First-principles data

When the reaction Ru(tmm)(CO)3 → RuC6H6O2* + CO* (Ru(tmm)(CO)3 = tricarbonyl(trimethylenemethane)ruthenium) at a full inhibitor layer of butanethiol (bound by BuSH → C4H9S* + ½ H2; 5.0 per nm²), less one molecule per cell, on (2×1)-O/Mo(110) with 1/2 ML of O at 3-fold sites (1.82 nm² cell) is calculated with rev-vdW-DF2//r2SCAN+rVV10 (remark: not checked against measurements; the reference layer relaxed to a lower form), the reaction energy (from the separated reactants to the adsorbed products) is 0.80 eV.
We ran r2SCAN+rVV10 on the reaction O-H* + Hf(NMe2)4 → O-Hf(NMe2)3* + HNMe2 (Hf(NMe2)4 = tetrakis(dimethylamido)hafnium) at a full inhibitor layer of phenylphosphonic acid (bound by PhPO3H2 + OH* → PC6H5O3* + H* + H2O; 3.3 per nm²) on amorphous HfO₂ film surface with an areal OH density of 6.7/nm² (1.19 nm² cell) (remark: not checked against measurements; a surface atom is drawn up, over an unknown barrier; one patch of a glass that a learned potential made) and found that its reaction energy (from the separated reactants to the adsorbed products) is 0.81 eV and its reaction energy (from the separated reactants to the separated products) is 0.39 eV.
When the reaction Ru(tmm)(CO)3 → C7H5O3Ru* + H* (by C-H scission, and then H2O leaves to the gas; Ru(tmm)(CO)3 = tricarbonyl(trimethylenemethane)ruthenium) at a full inhibitor layer of (dimethylamino)trimethylsilane (bound by SiMe3(NMe2) + H* → SiC3H9* + C2H7N; 2.8 per nm²) on native oxide of Co metal (wurtzite CoO(0001) model, 5.7 bridging OH groups per nm²) (1.40 nm² cell) is calculated with optB88-vdW//r2SCAN+rVV10 (remark: not checked against measurements; this method nearly closes the oxide's gap), the reaction energy (from the separated reactants to the adsorbed products) is 2.24 eV and the reaction energy (from the separated reactants to the separated products) is 3.43 eV.
When the reaction O-H* + Hf(NMe2)4 → O-Hf(NMe2)3* + HNMe2 (Hf(NMe2)4 = tetrakis(dimethylamido)hafnium) at a full inhibitor layer of 3-hexyne (bound by hexyne + H* → C6H11*; 2.7 per nm²), less one molecule per cell, on amorphous MoO3 with 4.1 OH per nm² (a model of molybdenum's native oxide) (1.46 nm² cell) is calculated with rev-vdW-DF2//r2SCAN+rVV10 (remark: not checked against measurements; a surface atom is drawn up, over an unknown barrier; one patch of a glass that a learned potential made), the reaction energy (from the separated reactants to the adsorbed products) is -1.85 eV and the reaction energy (from the separated reactants to the separated products) is -1.21 eV.
We ran r2SCAN+rVV10 on the reaction [C5H6O2]H* + Ru(acac)2(CO)2 → [C5H6O2]Ru(acac)(CO)2* + Hacac (Ru(acac)2(CO)2 = bis(acetylacetonato)dicarbonylruthenium) at a full inhibitor layer of acetylacetone (enol) (bound by Hacac → C5H7O2* + ½ H2; 2.5 per nm²) on Ru (0001), bare (1.57 nm² cell) (remark: not checked against measurements) and found that its reaction energy (from the separated reactants to the adsorbed products) is 0.93 eV.
We ran optB88-vdW//r2SCAN+rVV10 on the reaction C8H20NSi* → CH2* + C7H18NSi* at a full inhibitor layer of butyl(dimethylamino)dimethylsilane (bound by SiMe2(nBu)(NMe2) → SiC8H20N* + ½ H2; 1.3 per nm²) on Cu (111), bare (1.48 nm² cell) (remark: r2SCAN+rVV10 missed its lab check on layers' densities and losses; other bonds change too; the products may lie far above their lowest places) and found that its reaction energy (to the adsorbed products) is 1.21 eV.
We ran optB88-vdW//r2SCAN+rVV10 on the reaction HfCl4 → HfCl3* + Cl* at a full inhibitor layer of (dimethylamino)trimethylsilane (bound by SiMe3(NMe2) → SiMe3(NMe2)*; 0.9 per nm²) on amorphous Al₂O₃ surface with 7.2 F atoms per nm² (1.11 nm² cell) (remark: not checked against measurements; one patch of a glass that a learned potential made; the slab has a lower form) and found that its reaction energy (from the separated reactants to the adsorbed products) is -1.37 eV.
We ran HSE06-D3(BJ)//r2SCAN+rVV10 on the reaction O-[C3H9Si]* + Mn(iPr-amd)2 → O-Mn(iPr-amd)* + [C3H9Si]iPr-amd (Mn(iPr-amd)2 = bis(N,N'-diisopropylacetamidinato)manganese) at a full inhibitor layer of (dimethylamino)trimethylsilane (bound by SiMe3(NMe2) + H* → SiC3H9* + C2H7N; 2.8 per nm²), less one molecule per cell, on amorphous SiO₂ film surface with an areal OH density of 4.1/nm² (1.45 nm² cell) (remark: not checked against measurements; one patch of a glass that a learned potential made; the slab has a lower form) and found that its reaction energy (from the separated reactants to the adsorbed products) is 0.47 eV and its reaction energy (from the separated reactants to the separated products) is 0.64 eV.
We ran optB88-vdW//r2SCAN+rVV10 on the reaction N-H* + Al(iBu)3 → N-Al(iBu)2* + isobutane (Al(iBu)3 = triisobutylaluminium) on amorphous Si3N4 with 4.3 NH2 and 4.3 NH per nm² (2.33 nm² cell) (remark: not checked against measurements; its edge-sharing tetrahedra may be unusually reactive; one patch of a glass that a learned potential made; the slab has a lower form) and found that its reaction energy (from the separated reactants to the adsorbed products) is -3.05 eV, its reaction energy (from the separated reactants to the separated products) is -2.50 eV, its reaction energy (from the separated reactants to the separated products, with the surface annealed) is -2.63 eV and its desorption energy of the gaseous product is 0.55 eV.
When the reaction O-H* + Hf(NMe2)4 → O-Hf(NMe2)3* + HNMe2 (Hf(NMe2)4 = tetrakis(dimethylamido)hafnium) on Si0.5Ge0.5(100), with OH on each dimer's Si and H on its Ge, on alternate sides of the row (1.22 nm² cell) is calculated with r2SCAN+rVV10 (remark: not checked against measurements; one random arrangement of the alloy), the reaction energy (from the separated reactants to the adsorbed products) is -2.31 eV, the reaction energy (from the separated reactants to the separated products) is -1.49 eV and the desorption energy of the gaseous product is 0.83 eV.
When the reaction Si-H* + RuCp2 → Si-Ru(C5H5)* + CpH (with further changes of bonds; RuCp2 = bis(cyclopentadienyl)ruthenium) on OH- and H-passivated Si(100)-(2×1) with one of each on every dimer and the OH groups lined up on a single side of the row (1.18 nm² cell) is calculated with r2SCAN+rVV10 (remark: not checked against measurements; the gaseous product is hardly bound there), the reaction energy (from the separated reactants to the adsorbed products) is 1.37 eV.
We ran optB88-vdW//r2SCAN+rVV10 on the reaction Mo(MeCp)(CO)2(NO) → Mo(MeCp)(CO)2(NO)* (between the inhibitors; Mo(MeCp)(CO)2(NO) = dicarbonyl(methylcyclopentadienyl)(nitrosyl)molybdenum) at a full inhibitor layer of butanethiol (bound by BuSH → C4H9S* + ½ H2; 6.1 per nm²), less one molecule per cell, on W (110), bare (1.48 nm² cell) (remark: not checked against measurements; the reference layer relaxed to a lower form) and found that its reaction energy (from the separated reactants to the adsorbed products) is -1.50 eV.
We ran rev-vdW-DF2//r2SCAN+rVV10 on the reaction O-H* + Hf(NEtMe)4 → O-Hf(NEtMe)3* + HNEtMe (Hf(NEtMe)4 = tetrakis(ethylmethylamido)hafnium) on amorphous-like RuO₂ layer on Ru(0001) with 3.8 surface OH per nm² (modelling Ru's native oxide) (1.57 nm² cell) (remark: not checked against measurements; its electronic state is in doubt; one patch of a glass that a learned potential made) and found that its reaction energy (from the separated reactants to the adsorbed products) is -2.69 eV, its reaction energy (from the separated reactants to the separated products) is -1.36 eV, its reaction energy (from the separated reactants to the separated products, with the surface annealed) is -1.69 eV and its desorption energy of the gaseous product is 1.33 eV.
We ran optB88-vdW//r2SCAN+rVV10 on the reaction MoO2Br* + H2 → MoHO2* + HBr on AlN(0001) (3 NH₂ + 1 NH₃ on every four surface Al atoms) with the surface product of N-H* + MoO₂Br₂ → N-MoO₂Br* + HBr (1.00 nm² cell) (remark: not checked against measurements; the adsorbed by-product has given its proton to another atom; the polar slab has an unscreened field; the precursor's own reaction is doubtful) and found that its reaction energy (from the separated reactants to the adsorbed products) is 1.10 eV and its desorption energy of the gaseous product is 0.42 eV.
When the reaction Hf(OiPr)4 → Hf(OiPr)3* + OiPr* (Hf(OiPr)4 = tetraisopropoxohafnium) on distorted bare cubic TaN(100) surface (1.54 nm² cell) is calculated with r2SCAN+rVV10 (remark: not checked against measurements; a structure isn't fully relaxed; the ideal slab's distortion is peculiar to this cell), the reaction energy (from the separated reactants to the adsorbed products) is -4.11 eV.
We ran rev-vdW-DF2//r2SCAN+rVV10 on the reaction MoO2Cl2 → MoO2Cl* + Cl* on Ge(100)-(2×1), with one H on each dimer atom (1.28 nm² cell) (remark: not checked against measurements) and found that its reaction energy (from the separated reactants to the adsorbed products, with the surface annealed) is 0.10 eV.